First-principles data

Compound, Space group, Case, Theory, Result
stannite Cu2ZnGeTe4, -, "-4.5% uniaxial strain along [110], other dimensions held", r²SCAN, average distance from each atom to its closest neighbor 2.539 Å; minimum first-shell coordination distance d_min of Ge 2.603 Å; maximum first-shell Ge–neighbour separation r_max 2.624 Å
rutile VO2, P42/mnm, "+2% uniaxial strain along [110], other dimensions held", r²SCAN, average distance from each atom to its closest neighbor 1.913 Å; minimum first-shell coordination distance d_min of O 1.907 Å; maximum first-shell O–neighbour separation r_max 1.977 Å
TiNbV4, F-43m, on the lattice of TiNbCr4, r²SCAN, average distance from each atom to its closest neighbor 2.564 Å; mean distance between the vanadium site and the 6 closest atoms 2.428 Å
Ga4PAs2Sb, #160, on the lattice of In4PAs2Sb, r²SCAN, average distance from each atom to its closest neighbor 2.619 Å; mean distance between the gallium site and the 4 closest atoms 2.674 Å
Pb5Ge2Si3, #44, on the lattice of Sn5Ge2Si3, r²SCAN, average distance from each atom to its closest neighbor 2.563 Å; mean distance between the lead site and the 4 closest atoms 2.764 Å
InGa2PSb2, #8, on the lattice of InGa2AsSb2, r²SCAN, average distance from each atom to its closest neighbor 2.540 Å; mean distance between the phosphorus site and the 4 closest atoms 2.502 Å
Be2CdZn3Te6, P3m1, +4.5% shear strain between [1-100] and [11-20], r²SCAN, average distance from each atom to its closest neighbor 2.562 Å; minimum first-shell coordination distance d_min of Zn 2.617 Å; maximum first-shell Zn–neighbour separation r_max 2.645 Å
Ta2Nb2CN, Pm, on the lattice of Ta2V2CN, r²SCAN, average distance from each atom to its closest neighbor 2.105 Å; mean distance between the niobium site and the 3 closest atoms 2.116 Å
MnGe (manganese monogermanide), #191, on the lattice of MnSn, r²SCAN, average distance from each atom to its closest neighbor 2.710 Å; mean distance between the germanium site and the 6 closest atoms 2.730 Å
SrMg2Sb2, #139, on the lattice of SrMg2Bi2, HSE06, average distance from each atom to its closest neighbor 3.072 Å; mean distance between the antimony site and the 4 closest atoms 2.901 Å
Sc2Pb, #194, on the lattice of Sc2Sn, r²SCAN, average distance from each atom to its closest neighbor 2.965 Å; mean distance between the lead site and the 11 closest atoms 3.147 Å
YCu2Ga2, #139, on the lattice of YZn2Ga2, PBEsol, average distance from each atom to its closest neighbor 2.589 Å; mean distance between the copper site and the 5 closest atoms 2.480 Å